formula, case, method, remark, result
InGaZnO4 in the amorphous state, "O atom (bonded to 3 In; 3.36 Å from the defect) at interstitial H (charge -1; as a hydroxyl; nearest metals Ga at 2.3 Å, In at 2.8 Å, In at 2.9 Å, In at 3.2 Å and In at 3.3 Å)", r2SCAN meta-GGA, "such values missed their lab check; a learned potential made the glass; it may ionize in a larger cell; metals trap two of the electrons, and in HSE06 such forms are almost never as stable as charge +1", C_Q(¹⁷O) 4.59 MHz; ηQ 0.23
non-crystalline In–Ga–Zn oxide with [In]:[Ga]:[Zn] = 3:1:2, "O atom (bonded to 3 In at 2.04 to 2.19 Å), no defects, quench #7", HSE06 on r2SCAN geometries, such values missed their lab check; a learned potential made the glass, C_Q(¹⁷O) 2.75 MHz
amorphous InZnO_x (In/Zn = 1/1), "O atom (bonded to 1 In and 3 Zn; 2.84 Å from the defect) at an O vacancy holding one H (charge -1; as H on metal; the missing O was bonded to 1 In and 3 Zn; nearest metals Zn at 1.8 Å, Zn at 2.1 Å, In at 2.2 Å, Zn at 2.4 Å and Zn at 3.3 Å)", r2SCAN meta-GGA, "such values missed their lab check; a learned potential made the glass; it may ionize in a larger cell; metals trap two of the electrons, and in HSE06 such forms are almost never as stable as charge +1; the sign means little, as η is near 1", C_Q(¹⁷O) -1.66 MHz; ηQ 0.91
non-crystalline In–Ga–Zn oxide with [In]:[Ga]:[Zn] = 2:1:2, "O atom (bonded to 1 In, 2 Ga and 1 Zn; 3.36 Å from the defect) at interstitial H (charge -1; as a hydroxyl; nearest metals Zn at 2.5 Å, In at 2.7 Å, Ga at 2.7 Å, Ga at 2.9 Å and Ga at 3.0 Å)", HSE06 on r2SCAN geometries, "such values missed their lab check; a learned potential made the glass; it may ionize in a larger cell; metals trap two of the electrons, and in HSE06 such forms are almost never as stable as charge +1; includes a lasting rearrangement of the glass", C_Q(¹⁷O) 5.34 MHz
amorphous In-Ga-Zn oxide (In:Ga:Zn = 1:3:6), "O atom (bonded to 2 Ga and 2 Zn; 2.60 Å from the defect) at an O vacancy holding two H (charge +2; as one H on metal and a hydroxyl; the missing O was bonded to 1 Ga and 3 Zn; nearest metals Ga at 1.7 Å, Zn at 2.0 Å, Zn at 2.1 Å, Zn at 2.4 Å and Ga at 3.3 Å)", LAK on r2SCAN geometries, "such values missed their lab check; a learned potential made the glass; includes a lasting rearrangement of the glass; the sign means little, as η is near 1", C_Q(¹⁷O) -2.71 MHz
amorphous In-Ga-Zn oxide (In:Ga:Zn = 2:1:1), "O atom (bonded to 2 In and 1 Ga at 1.86 to 2.14 Å), defect-free, quenched sample 1", LAK on r2SCAN geometries, such values missed their lab check; a learned potential made the glass, C_Q(¹⁷O) 5.34 MHz
amorphous InGaO_x (In/Ga = 3/1), "O atom (bonded to 2 In and 1 Ga at 1.85 to 2.21 Å), no defects, quench #1", r2SCAN meta-GGA, such values missed their lab check; a learned potential made the glass, C_Q(¹⁷O) 4.38 MHz; ηQ 0.08
non-crystalline In–Ga–Zn oxide with [In]:[Ga]:[Zn] = 1:3:2, "O atom (bonded to 3 Ga; 3.02 Å from the defect) at an O vacancy holding one H (charge -1; as H on metal; the missing O was bonded to 1 In, 1 Ga and 2 Zn; nearest metals Zn at 1.4 Å, Ga at 1.6 Å, Zn at 2.3 Å, In at 2.4 Å and Ga at 3.4 Å)", LAK on r2SCAN geometries, "such values missed their lab check; a learned potential made the glass; it may ionize in a larger cell; metals trap two of the electrons, and in HSE06 such forms are almost never as stable as charge +1", C_Q(¹⁷O) 5.44 MHz